We ran DFT-HSE06 on a substitutional nitrogen impurity (N_O) in an amorphous oxide of In and Zn in the atomic ratio 1:1 (at an O site originally bonded to Zn at 1.96 Å, In at 2.09 Å, In at 2.14 Å, Zn at 2.22 Å) (remark: a learned potential made the glass; not checked against measurements, and a related check on crystals missed; a single hole may be bound too weakly; one site in one model) and found that its E_CBM - E(0/−) is 0.19 eV and its E(0/−) - E_VBM is 1.88 eV.
When fluorine incorporated in place of oxygen in the amorphous InGaZnO4 network (at an O site originally bonded to Ga at 1.92 Å, Zn at 2.00 Å, Ga at 2.11 Å, In at 2.25 Å) is calculated with HISS (remark: a learned potential made the glass; not checked against measurements; one site in one model), the E_CBM - E(+/−) is -0.46 eV.
We ran HSE06 (relaxed in HSE06) on an interstitial O2 molecule in 1:3:6 amorphous In-Ga-Zn oxide (ratio In:Ga:Zn) (at a site beside a void where it rests at charge 0 as a triplet O2 molecule, with O bonded to no metal, and O bonded to no metal) (remark: a learned potential made the glass; not checked against measurements, and a related check on crystals missed; one site in one model) and found that its E_CBM - E(0/2−) is 0.60 eV, its E_CBM - E(0/−) is 0.60 eV and its E_CBM - E(−/2−) is 0.61 eV.
When a-In2O3 with interstitial O (at a site where it rests at charge 0 as a peroxide ion, with O bonded to In at 2.22 Å, In at 2.28 Å, In at 2.34 Å, and O bonded to In at 2.15 Å, In at 2.51 Å) is calculated with DFT-HSE06 (remark: a learned potential made the glass; not checked against measurements, and a related check on crystals missed; the RPA puts such levels lower in energy; one site in one model), the E_CBM - E(0/2−) is 0.41 eV.
We ran HSE06 (relaxed in HSE06) on F on O's site in amorphous In-Ga-Zn oxide (In:Ga:Zn = 2:3:1) (at an O site originally bonded to Ga at 1.95 Å, Ga at 2.12 Å, In at 2.13 Å, In at 2.30 Å) (remark: a learned potential made the glass; not checked against measurements; one site in one model) and found that its E_CBM - E(+/−) is -0.39 eV.
When interstitial O in amorphous In-Ga-Zn-O with an In:Ga:Zn atomic ratio of 3:1:1 (at a site where it rests at charge 0 as a peroxide ion, with O bonded to Zn at 2.01 Å, Zn at 2.01 Å, Zn at 2.09 Å, and O bonded to Zn at 1.95 Å, In at 2.42 Å, Zn at 2.46 Å) is calculated with HISS (remark: a learned potential made the glass; not checked against measurements, and a related check on crystals missed; a single hole may be bound too weakly; one site in one model), the E_CBM - E(0/−) is 0.47 eV, the E_CBM - E(−/2−) is 1.70 eV, the E(0/−) - E_VBM is 2.83 eV and the E(−/2−) - E_VBM is 1.60 eV.
We ran DD-PBE0 on self-trapped holes (a peroxide at charge +2) in amorphous In-Ga-Zn oxide (In:Ga:Zn = 2:1:2) (on atoms within a few Å of an O site at the top of the valence band, originally bonded to Ga at 1.90 Å, Zn at 1.94 Å, Zn at 2.04 Å, In at 2.11 Å) (remark: a learned potential made the glass; not checked against measurements, and a related check on crystals missed; a single hole may be bound too weakly; one site in one model; includes a lasting rearrangement of the glass) and found that its E_CBM - E(2+/+) is 1.67 eV, its E_CBM - E(+/0) is 2.30 eV, its E(2+/+) - E_VBM is 1.57 eV and its E(+/0) - E_VBM is 0.94 eV.
When O2 as a molecular interstitial in an amorphous oxide with cation composition In:Ga = 2:1 (at a site beside a void where it rests at charge 0 as a triplet O2 molecule, with O bonded to In at 2.46 Å, and O bonded to no metal) is calculated with DD-PBE0 (remark: a learned potential made the glass; not checked against measurements, and a related check on crystals missed; one site in one model), the E_CBM - E(0/2−) is 1.43 eV, the E_CBM - E(0/−) is 1.73 eV and the E_CBM - E(−/2−) is 1.12 eV.
We ran HISS on N on O's site in amorphous In-Ga-Zn oxide (In:Ga:Zn = 1:4:1) (at an O site originally bonded to Ga at 1.82 Å, Zn at 1.96 Å, In at 2.08 Å) (remark: a learned potential made the glass; not checked against measurements, and a related check on crystals missed; one site in one model) and found that its E_CBM - E(+/−) is 1.26 eV and its E(+/−) - E_VBM is 2.44 eV.
When N on O's site in amorphous In-Ga-Zn oxide (In:Ga:Zn = 1:3:2) (at an O site originally bonded to Ga at 1.82 Å, Zn at 1.99 Å, Zn at 2.00 Å, Zn at 2.02 Å) is calculated with DFT-r2SCAN (remark: a learned potential made the glass; not checked against measurements, and a related check on crystals missed; a single hole may be bound too weakly; one site in one model), the E_CBM - E(+/0) is 1.13 eV, the E_CBM - E(0/−) is 0.88 eV, the E(+/0) - E_VBM is 0.50 eV and the E(0/−) - E_VBM is 0.74 eV.
When Pd substituting for N in free-standing single-layer h-BN is calculated with rev-vdW-DF2 (remark: the conduction band edge is a weakly bound state; such values missed their lab check), the E_CBM - E(+/0) is 2.82 eV and the E_CBM - E(0/−) is 0.42 eV.
When interstitial O in amorphous In-Ga-Zn-O with an In:Ga:Zn atomic ratio of 5:1:3 (at a site where it rests at charge 0 as a peroxide ion, with O bonded to Ga at 2.03 Å, Zn at 2.14 Å, In at 2.37 Å, and O bonded to Zn at 2.13 Å, Zn at 2.21 Å, In at 2.31 Å) is calculated with DFT-r2SCAN (remark: a learned potential made the glass; not checked against measurements, and a related check on crystals missed; the RPA puts such levels lower in energy; one site in one model), the E_CBM - E(0/2−) is 0.50 eV.